Computed values

| Formula | Space group | System | Theory | Migration barrier for Ca by vacancies along the easiest path [eV] |
|---|---|---|---|---|
| CaCuN | P42/mmc | ion: Ca, by: vacancy, directions: 1 | r²SCAN (on a learned potential's structures, which DFT didn't relax again where its forces were small, with any size correction from that potential's own relaxations) | 1.21 |